Crystal  System  Method  Remark  Result
gaseous Ga(vinyl)3  name: trivinylgallium  ωB97M-V//ωB97X-D3(BJ)  -  Ga 4p character of the excess-electron orbital in the relaxed anion 52 %; C 2p character of the excess-electron orbital in the relaxed anion 29 %; Ga 4s character of the excess-electron orbital in the relaxed anion 9 %; share of the attached electron's orbital in the relaxed anion not accounted for by the isolated atoms' occupied shells 7 %; excess-electron orbital RMS radius (optimised anion) 2.4 angstrom
gaseous Ga(CH2Ph)Cl2  name: (benzyl)dichlorogallium  ωB97M-V//ωB97X-D3(BJ)  -  Ga 4p character of the excess-electron orbital in the relaxed anion 30 %; Ga 4s character of the excess-electron orbital in the relaxed anion 28 %; Cl 3p character of the excess-electron orbital in the relaxed anion 16 %; C 2p character of the excess-electron orbital in the relaxed anion 14 %; share of the attached electron's orbital in the relaxed anion not accounted for by the isolated atoms' occupied shells 8 %; excess-electron orbital RMS radius (optimised anion) 2.1 angstrom
gaseous GaCl  name: gallium monochloride  ωB97M-V//ωB97X-D3(BJ)  -  Ga 4p character of the excess-electron orbital in the relaxed anion 93 %; Cl 3p character of the excess-electron orbital in the relaxed anion 4 %; excess-electron orbital RMS radius (optimised anion) 2.6 angstrom
gaseous GaMe2(nPr)  name: dimethyl(propyl)gallium  ωB97M-V//ωB97X-D3(BJ)  the ion is at best metastable  Ga 4p character of the excess-electron orbital in the relaxed anion 53 %; Ga 4s character of the excess-electron orbital in the relaxed anion 14 %; H 1s character of the excess-electron orbital in the relaxed anion 9 %; C 2p character of the excess-electron orbital in the relaxed anion 7 %; C 2s character of the excess-electron orbital in the relaxed anion 4 %; share of the attached electron's orbital in the relaxed anion not accounted for by the isolated atoms' occupied shells 13 %
gaseous GaH2  name: gallium dihydride  ωB97M-V//ωB97X-D3(BJ)  -  Ga 4p character of the excess-electron orbital in the relaxed anion 55 %; Ga 4s character of the excess-electron orbital in the relaxed anion 25 %; H 1s character of the excess-electron orbital in the relaxed anion 18 %; excess-electron orbital RMS radius (optimised anion) 2.0 angstrom
gaseous GaBr  name: gallium monobromide  ωB97M-V//ωB97X-D3(BJ)  -  Ga 4p character of the excess-electron orbital in the relaxed anion 92 %; Br 4p character of the excess-electron orbital in the relaxed anion 5 %; excess-electron orbital RMS radius (optimised anion) 2.5 angstrom
gaseous Ga(CF3)  name: (trifluoromethyl)gallium  ωB97M-V//ωB97X-D3(BJ)  -  Ga 4p character of the excess-electron orbital in the relaxed anion 95 %; excess-electron orbital RMS radius (optimised anion) 2.5 angstrom
gaseous GaMe2(OtBu)  name: (tert-butoxo)dimethylgallium  ωB97M-V//ωB97X-D3(BJ)  the ion is at best metastable  Ga 4p character of the excess-electron orbital in the relaxed anion 43 %; Ga 4s character of the excess-electron orbital in the relaxed anion 19 %; C 2p character of the excess-electron orbital in the relaxed anion 10 %; H 1s character of the excess-electron orbital in the relaxed anion 6 %; O 2p character of the excess-electron orbital in the relaxed anion 6 %; C 2s character of the excess-electron orbital in the relaxed anion 4 %
gaseous GaMe2I  name: iododimethylgallium  ωB97M-V//ωB97X-D3(BJ)  -  Ga 4p character of the excess-electron orbital in the relaxed anion 42 %; Ga 4s character of the excess-electron orbital in the relaxed anion 21 %; C 2p character of the excess-electron orbital in the relaxed anion 10 %; I 5p character of the excess-electron orbital in the relaxed anion 8 %; H 1s character of the excess-electron orbital in the relaxed anion 5 %; share of the attached electron's orbital in the relaxed anion not accounted for by the isolated atoms' occupied shells 9 %
gaseous GaCl(AsH3)  name: (arsine)chlorogallium  ωB97M-V//ωB97X-D3(BJ)  -  Ga 4p character of the excess-electron orbital in the relaxed anion 88 %; excess-electron orbital RMS radius (optimised anion) 2.5 angstrom
gaseous GaH  name: gallium monohydride  ωB97M-V//ωB97X-D3(BJ)  more diffuse functions might bind the anion more  Ga 4p character of the excess-electron orbital in the relaxed anion 100 %; excess-electron orbital RMS radius (optimised anion) 2.7 angstrom
gaseous Ga(SH)  name: (sulfanyl)gallium  ωB97M-V//ωB97X-D3(BJ)  -  Ga 4p character of the excess-electron orbital in the relaxed anion 96 %; excess-electron orbital RMS radius (optimised anion) 2.6 angstrom
gaseous GaMe(iPr)  name: isopropyl(methyl)gallium  ωB97M-V//ωB97X-D3(BJ)  -  Ga 4p character of the excess-electron orbital in the relaxed anion 38 %; Ga 4s character of the excess-electron orbital in the relaxed anion 27 %; C 2p character of the excess-electron orbital in the relaxed anion 18 %; H 1s character of the excess-electron orbital in the relaxed anion 6 %; share of the attached electron's orbital in the relaxed anion not accounted for by the isolated atoms' occupied shells 6 %; excess-electron orbital RMS radius (optimised anion) 2.2 angstrom
gaseous GaH(OtBu)  name: (tert-butoxo)hydridogallium  ωB97M-V//ωB97X-D3(BJ)  -  Ga 4p character of the excess-electron orbital in the relaxed anion 43 %; Ga 4s character of the excess-electron orbital in the relaxed anion 28 %; H 1s character of the excess-electron orbital in the relaxed anion 22 %; excess-electron orbital RMS radius (optimised anion) 2.0 angstrom